PBEsol predicts that rhombohedral Ta$_2$AsTe$_2$ [No. 166] has an atomic volume of 23.7 Å3/atom.
r2SCAN predicts that hexagonal HfNbMn$_3$Al [No. 186] has a mass per unit volume of 8.27 g/cc, an E$_{compound}$ − E$_{competing}$ phases of 2 meV atom⁻¹, a cohesive energy (E$_{coh}$) of 4.59 eV/atom and a density of states at the Fermi level of 0.65 per eV per atom.